Simulation summary

We ran PET-OMat-S (machine-learned potential) on Hf₄ZrTiN₆ in C2/m and found that its formation enthalpy is -1.80 eV atom⁻¹.